When SrGa2(SeO3)4 [#2] is calculated with r²SCAN, the bulk modulus is 61 GPa.

When NiCoCrNbO6 [#148] is calculated with r2SCAN+rVV10, the bulk modulus is 204 GPa.